the O-decorated C54 TiSi2(001)/C54 TiSi2(001) interface (3.4 O atoms nm⁻²) (stack given bottom-up, no twist between close-packed rows, shortest axis a, longest axis c) was studied in r²SCAN (remark: an idealized interface), where its mean net atomic charge of interlayer O (Bader analysis) equals -1.68 e, its shortest O-Si contact equals 1.72 Å and its shortest O-Ti contact equals 1.95 Å.

Within r²SCAN, the RhAl(110)/O/RhAl(110) sandwich (CsCl-type RhAl, 8 O atoms per nm²) (written bottom/top, parallel close-packed rows) (remark: an idealized interface; a lower structure may exist) is found to have a mean net atomic charge of interlayer O (Bader analysis) of -1.57 e, a shortest O-Al contact of 1.80 Å and a shortest O-Rh contact of 2.10 Å.

Within r²SCAN, the TiSi(010)/O/TiSi(010) sandwich (FeB-type TiSi, 7.7 O atoms per nm²) (written bottom/top, parallel close-packed rows) (remark: an idealized interface) is found to have a mean net atomic charge of interlayer O (Bader analysis) of -1.36 e, a shortest O-Si contact of 1.69 Å and a shortest O-Ti contact of 1.92 Å.

fcc-Rh(111)/O/fcc-Rh(111) with an interfacial O areal density of 14.2 nm⁻² (layers listed bottom-up, with close-packed rows aligned and the two leads in twin orientation) was studied in r²SCAN (remark: an idealized interface; a lower structure may exist), where its mean net atomic charge of interlayer O (Bader analysis) equals -0.82 e and its shortest O-Rh contact equals 1.96 Å.

the NiAl(110)/O/NiAl(110) sandwich (CsCl-type NiAl, 3.4 O atoms per nm²) (written bottom/top, parallel close-packed rows) was studied in r²SCAN (remark: an idealized interface), where its mean net atomic charge of interlayer O (Bader analysis) equals -1.80 e, its shortest O-Al contact equals 1.89 Å and its shortest O-Ni contact equals 1.96 Å.

Within r²SCAN, an interlayer of oxygen (6.7 atoms/nm²) sandwiched between two (0001) surfaces of C40-type TaSi2 (written bottom/top, parallel close-packed rows) (remark: an idealized interface; a lower structure may exist) is found to have a mean net atomic charge of interlayer O (Bader analysis) of -1.55 e, a shortest O-Si contact of 1.70 Å and a shortest O-Ta contact of 2.01 Å.

the bcc Mo(110) / 15.5 O atoms per nm² / hcp Ru(0001) junction (lower crystal first, 14:15 ratio of surface cells, max. strain 1.4%, 11° between close-packed directions of adjacent crystals) was studied in r²SCAN (remark: an idealized interface; a lower structure may exist), where its mean net atomic charge of interlayer O (Bader analysis) equals -1.18 e, its shortest O-Mo contact equals 2.04 Å and its shortest O-Ru contact equals 3.46 Å.

Within r²SCAN, the bcc Mo(110)/melt-quenched MoO2/bcc Mo(110) junction with a MoO2 thickness of about 14 Å (minimum-energy sample out of 3 small ones, bottom layer first, close-packed directions ∥) (remark: a learned potential made the glass) is found to have a mean net atomic charge of interlayer O (Bader analysis) of -1.13 e and a mean net atomic charge of interlayer Mo (Bader analysis) of 1.76 e.

Within r²SCAN, the NiSi(010)/O/NiSi(010) sandwich (MnP-type NiSi, 7 O atoms per nm²) (written bottom/top, parallel close-packed rows) (remark: an idealized interface) is found to have a mean net atomic charge of interlayer O (Bader analysis) of -1.71 e, a shortest O-Si contact of 1.62 Å and a shortest O-Ni contact of 2.84 Å.